Calculated properties

Q: What does PBEsol ΔSCF on r²SCAN+rVV10 geometries give for a surface Mo atom (bonded to 10 Mo, and to Cl of the adsorbate; level with the adsorbate-free surface's top heavy atom; one of 7 alike) beside reacted Si(nPr)Cl3 (split into C3H7Si (on Mo) and 3 × Cl (on Mo)) on Mo(110) (clean surface) (coverage = 0.89/nm2) (remark: its lab check passed, but had no case like this; other products may be lower)?
A: The core-level Mo 3d5/2 binding energy (from the Fermi level, calibrated to one measured line) is 227.72 eV and the core-level Mo 3d5/2 binding-energy shift (relative to the substrate's own line) is -0.17 eV.